Computed values

We ran r²SCAN on EuI2·2H2O in C2/c and found that its net magnetic moment μ is 0.78 μB per atom.

When Ba(NH3)2S2 in P-1 is calculated with r2SCAN+rVV10, the E_hull is 12 meV/atom, the E_coh per atom is 3.63 eV/atom and the ρ is 2.76 g cm⁻³.